r2SCAN with semicore states gives an O atom (bonded to 1 In and 2 Ga at 1.83 to 2.08 Å) in a-InGaZnO₄ at a low density of 5.53 g/cm³ (quenched, defect-free, sample ID 8) (remark: such values missed their lab check; a learned potential made the glass) a ¹⁷O quadrupolar coupling constant C_Q of 4.78 MHz.